Calculated properties

According to PBE, In2AlP2As (No. 156) has a cell length a of 4.149 angstrom, a unit-cell parameter c of 10.20 angstrom, a density ρ of 4.300 g/cm3, a mean nearest-neighbour distance of 2.497 angstrom and a closest atom–atom distance of 2.376 angstrom.